Formula, System, Functional, Remark, Result
amorphous indium gallium zinc oxide with an atomic ratio of In:Ga:Zn = 1:3:6, "O atom (bonded to 2 Ga and 1 Zn; 3.43 Å from the defect) at an O vacancy holding one H (charge +1; as H on metal; the missing O was bonded to 1 Ga and 3 Zn; nearest metals Zn at 1.7 Å, Zn at 1.9 Å, Zn at 2.2 Å, Ga at 2.9 Å and Zn at 2.9 Å)", r²SCAN, such values missed their lab check; a learned potential made the glass, nuclear quadrupole coupling constant C_Q of ¹⁷O 4.48 MHz; quadrupolar asymmetry parameter η_Q 0.21
gaseous TaF(OH), name: fluoro(hydroxo)tantalum, PBE0-D3(BJ)//ωB97X-D3(BJ), not checked against measurements; a ground state's spin is unsure, vertical ionisation energy (VIE) 7.77 eV; adiabatic ionisation potential (AIP) 7.37 eV; EA_v 0.84 eV; EA_ad 0.84 eV; negative-ion vertical detachment energy 0.88 eV